When an In atom (with a share of the trapped electrons; neighbours O at 2.10, 2.11, 2.12 and 2.51 Å; nearest metal Ga at 2.76 Å; 1.8 Å from the defect) at an O vacancy (charge 0; the missing O was bonded to 1 In, 1 Ga and 2 Zn; nearest metals Ga at 1.7 Å, In at 1.8 Å, Zn at 2.5 Å, Zn at 2.6 Å and Ga at 3.4 Å) in amorphous InGaZnO4 (cooled at 270 K/ps) is calculated with LAK on r2SCAN geometries (remark: such values missed their lab check, which had only other elements; a learned potential made the glass), the ¹¹⁵In nuclear quadrupole coupling constant (C_Q) is -208 MHz and the η_Q is 0.82.
When an In atom (bonded to 4 O; to 6 O without the defect; 2.52 Å from the defect) at an O vacancy holding one H (charge +1; as H on metal; the missing O was bonded to 3 In and 1 Ga; nearest metals In at 1.9 Å, In at 2.5 Å, In at 2.6 Å, Ga at 2.7 Å and Zn at 3.0 Å) in amorphous In-Ga-Zn oxide (In:Ga:Zn = 1:2:1) is calculated with HSE06 on r2SCAN geometries (remark: such values missed their lab check, which had only other elements; a learned potential made the glass; includes a lasting rearrangement of the glass), the ¹¹⁵In nuclear quadrupole coupling constant (C_Q) is -173 MHz.
When an In atom (bonded to 5 O at 2.08 to 2.21 Å) (the 3rd highest in coupling of 3 such) in a-In2O3 (defect-free, melt-quenched sample 1) is calculated with DFT-r2SCAN (remark: such values missed their lab check, which had only other elements; a learned potential made the glass), the ¹¹⁵In nuclear quadrupole coupling constant (C_Q) is -189 MHz and the η_Q is 0.62.
We ran LAK on r2SCAN geometries on an In atom (bonded to 5 O; 3.53 Å from the defect) at an O vacancy (charge +2; the missing O was bonded to 2 In and 1 Zn; nearest metals In at 2.2 Å, Zn at 2.4 Å, In at 2.4 Å, In at 3.1 Å and Zn at 3.2 Å) in amorphous indium gallium zinc oxide with an atomic ratio of In:Ga:Zn = 2:1:1 (remark: such values missed their lab check, which had only other elements; a learned potential made the glass; the sign means little, as η is near 1) and found that its ¹¹⁵In nuclear quadrupole coupling constant (C_Q) is -305 MHz.
We ran LAK on r2SCAN geometries on an In atom (bonded to 6 O; 2.60 Å from the defect) at interstitial H (charge -1; as a hydroxyl; nearest metals In at 2.6 Å, In at 2.6 Å, In at 2.6 Å, In at 2.7 Å and In at 3.4 Å) in amorphous indium gallium zinc oxide with an atomic ratio of In:Ga:Zn = 10:1:1 (remark: such values missed their lab check, which had only other elements; a learned potential made the glass; it may ionize in a larger cell; metals trap two of the electrons, and in HSE06 such forms are almost never as stable as charge +1) and found that its ¹¹⁵In nuclear quadrupole coupling constant (C_Q) is 112 MHz.
When an In atom (bonded to 6 O; 3.83 Å from the defect) at interstitial H (charge -1; as a hydroxyl; nearest metals Ga at 2.3 Å, In at 2.6 Å, Ga at 2.7 Å, In at 3.0 Å and Ga at 3.5 Å) in amorphous indium-gallium oxide (2:1 In:Ga) is calculated with DFT-r2SCAN (remark: such values missed their lab check, which had only other elements; a learned potential made the glass; it may ionize in a larger cell; metals trap two of the electrons, and in HSE06 such forms are almost never as stable as charge +1; includes a lasting rearrangement of the glass), the ¹¹⁵In nuclear quadrupole coupling constant (C_Q) is -156 MHz and the η_Q is 0.65.
We ran DFT-r2SCAN on an In atom (bonded to 5 O at 2.11 to 2.21 Å) in amorphous indium gallium zinc oxide with an atomic ratio of In:Ga:Zn = 3:1:2 (defect-free, melt-quenched sample 5) (remark: such values missed their lab check, which had only other elements; a learned potential made the glass) and found that its ¹¹⁵In nuclear quadrupole coupling constant (C_Q) is 150 MHz and its η_Q is 0.84.
We ran HSE06 on r2SCAN geometries on an In atom (bonded to 6 O; 2.23 Å from the defect) at an O vacancy (charge 0; the missing O was bonded to 1 In and 2 Ga; nearest metals Ga at 1.3 Å, Ga at 1.6 Å, In at 2.2 Å, In at 3.4 Å and Ga at 3.4 Å) in amorphous In-Ga-Zn oxide (In:Ga:Zn = 1:4:1) (remark: such values missed their lab check, which had only other elements; a learned potential made the glass) and found that its ¹¹⁵In nuclear quadrupole coupling constant (C_Q) is 196 MHz.
We ran HSE06 on r2SCAN geometries on an In atom (with a share of the trapped electrons; neighbours O at 2.08, 2.24 and 2.26 Å; nearest metal In at 2.93 Å; 1.35 Å from the defect) at an O vacancy (charge 0; the missing O was bonded to 3 In; nearest metals In at 1.3 Å, In at 2.2 Å, In at 3.0 Å, Zn at 3.3 Å and In at 3.3 Å) in amorphous indium gallium zinc oxide with an atomic ratio of In:Ga:Zn = 5:1:6 (remark: such values missed their lab check, which had only other elements; a learned potential made the glass; includes a lasting rearrangement of the glass; the sign means little, as η is near 1) and found that its ¹¹⁵In nuclear quadrupole coupling constant (C_Q) is 333 MHz and its η_Q is 0.97.
When an In atom (bonded to 5 O; 3.42 Å from the defect) at an O vacancy holding one H (charge -1; as H on metal; the missing O was bonded to 1 In, 1 Ga and 2 Zn; nearest metals In at 1.9 Å, Ga at 1.9 Å, Zn at 2.4 Å, Zn at 2.4 Å and Zn at 3.4 Å) in amorphous In-Ga-Zn oxide (In:Ga:Zn = 2:1:3) is calculated with HSE06 on r2SCAN geometries (remark: such values missed their lab check, which had only other elements; a learned potential made the glass; it may ionize in a larger cell; metals trap two of the electrons, and in HSE06 such forms are almost never as stable as charge +1), the ¹¹⁵In nuclear quadrupole coupling constant (C_Q) is 266 MHz.
When an In atom (bonded to 6 O; 2.56 Å from the defect) at interstitial H (charge +1; as a hydroxyl; nearest metals Ga at 2.3 Å, In at 2.6 Å, In at 2.8 Å, In at 3.0 Å and In at 3.0 Å) in amorphous indium-gallium oxide (3:1 In:Ga) is calculated with LAK on r2SCAN geometries (remark: such values missed their lab check, which had only other elements; a learned potential made the glass), the ¹¹⁵In nuclear quadrupole coupling constant (C_Q) is -184 MHz.
We ran HSE06 on r2SCAN geometries on an In atom (bonded to 5 O; 2.56 Å from the defect) at interstitial H (charge -1; as H on metal; nearest metals In at 1.9 Å, In at 2.2 Å, In at 2.5 Å, In at 2.6 Å and Zn at 3.2 Å) in amorphous indium gallium zinc oxide with an atomic ratio of In:Ga:Zn = 4:1:1 (remark: such values missed their lab check, which had only other elements; a learned potential made the glass; usually not the lowest form at this charge; includes a lasting rearrangement of the glass; the sign means little, as η is near 1) and found that its ¹¹⁵In nuclear quadrupole coupling constant (C_Q) is -278 MHz.
When an In atom (bonded to 6 O; 2.12 Å from the defect) at an O vacancy (charge +2; the missing O was bonded to 1 In and 2 Ga; nearest metals Ga at 2.1 Å, In at 2.1 Å, Ga at 2.2 Å, Ga at 2.6 Å and Ga at 3.4 Å) in amorphous In-Ga oxide (In:Ga = 1:2) is calculated with HSE06 on r2SCAN geometries (remark: such values missed their lab check, which had only other elements; a learned potential made the glass; includes a lasting rearrangement of the glass), the ¹¹⁵In nuclear quadrupole coupling constant (C_Q) is -116 MHz.
We ran HSE06 on r2SCAN geometries on an In atom (neighbours O at 2.08, 2.14, 2.26, 2.33 and 2.41 Å; H at 1.78 Å; nearest metal Ga at 2.92 Å; 1.78 Å from the defect) at interstitial H (charge -1; as H on metal; nearest metals In at 1.8 Å, Ga at 2.1 Å, In at 2.3 Å, Ga at 3.3 Å and In at 3.4 Å) in amorphous In-Ga oxide (In:Ga = 1:1) (remark: such values missed their lab check, which had only other elements; a learned potential made the glass; usually not the lowest form at this charge) and found that its ¹¹⁵In nuclear quadrupole coupling constant (C_Q) is 345 MHz and its η_Q is 0.53.
When an In atom (bonded to 6 O; 3.87 Å from the defect) at interstitial H (charge -1; as H on metal; nearest metals Zn at 1.7 Å, In at 1.9 Å, Zn at 3.2 Å, Ga at 3.3 Å and Ga at 3.3 Å) in amorphous indium gallium zinc oxide with an atomic ratio of In:Ga:Zn = 1:1:2 is calculated with DFT-r2SCAN (remark: such values missed their lab check, which had only other elements; a learned potential made the glass; usually not the lowest form at this charge), the ¹¹⁵In nuclear quadrupole coupling constant (C_Q) is 335 MHz and the η_Q is 0.58.
We ran DFT-r2SCAN on an In atom (bonded to 6 O; 3.68 Å from the defect) at an O vacancy (charge +2; the missing O was bonded to 3 In; nearest metals In at 2.2 Å, In at 2.4 Å, In at 2.6 Å, In at 3.2 Å and Zn at 3.3 Å) in amorphous indium-zinc oxide (2:1 In:Zn) (remark: such values missed their lab check, which had only other elements; a learned potential made the glass) and found that its ¹¹⁵In nuclear quadrupole coupling constant (C_Q) is -179 MHz and its η_Q is 0.49.
We ran r2SCAN with semicore states on an In atom (bonded to 4 O at 2.03 to 2.08 Å) in amorphous In-Ga-Zn oxide (In:Ga:Zn = 2:1:2) (defect-free, quenched sample 4) (remark: such values missed their lab check, which had only other elements; a learned potential made the glass) and found that its ¹¹⁵In nuclear quadrupole coupling constant (C_Q) is -199 MHz.
We ran LAK on r2SCAN geometries on an In atom (bonded to 6 O; 2.58 Å from the defect) at interstitial H (charge +1; as a hydroxyl; nearest metals Zn at 2.5 Å, Zn at 2.5 Å, In at 2.6 Å, Zn at 2.7 Å and In at 2.7 Å) in amorphous indium gallium zinc oxide with an atomic ratio of In:Ga:Zn = 1:1:4 (remark: such values missed their lab check, which had only other elements; a learned potential made the glass; includes a lasting rearrangement of the glass) and found that its ¹¹⁵In nuclear quadrupole coupling constant (C_Q) is 242 MHz.
We ran HSE06 on r2SCAN geometries on an In atom (neighbours O at 2.04, 2.06 and 2.10 Å; H at 1.75 Å; nearest metal Zn at 2.97 Å; 1.75 Å from the defect) at interstitial H (charge -1; as H on metal; nearest metals In at 1.7 Å, In at 1.9 Å, In at 2.7 Å, In at 2.8 Å and In at 3.4 Å) in amorphous indium-zinc oxide (1:1 In:Zn) (remark: such values missed their lab check, which had only other elements; a learned potential made the glass; usually not the lowest form at this charge) and found that its ¹¹⁵In nuclear quadrupole coupling constant (C_Q) is 154 MHz and its η_Q is 0.36.
When an In atom (bonded to 4 O; to 5 O without the defect; 3.04 Å from the defect) at an O vacancy holding two H (charge 0; as two H on metals; the missing O was bonded to 2 In, 1 Ga and 1 Zn; nearest metals Zn at 1.9 Å, Ga at 2.1 Å, In at 2.5 Å, In at 3.1 Å and In at 3.6 Å) in amorphous indium gallium zinc oxide with an atomic ratio of In:Ga:Zn = 3:2:1 is calculated with HSE06 on r2SCAN geometries (remark: such values missed their lab check, which had only other elements; a learned potential made the glass; the sign means little, as η is near 1), the ¹¹⁵In nuclear quadrupole coupling constant (C_Q) is 209 MHz.
When an In atom (bonded to 5 O; 3.70 Å from the defect) at interstitial H (charge -1; as a hydroxyl; nearest metals Ga at 2.3 Å, Zn at 2.5 Å, Zn at 2.5 Å, Zn at 2.5 Å and Ga at 2.6 Å) in amorphous indium gallium zinc oxide with an atomic ratio of In:Ga:Zn = 4:2:3 is calculated with HSE06 on r2SCAN geometries (remark: such values missed their lab check, which had only other elements; a learned potential made the glass; it may ionize in a larger cell; metals trap two of the electrons, and in HSE06 such forms are almost never as stable as charge +1), the ¹¹⁵In nuclear quadrupole coupling constant (C_Q) is -246 MHz.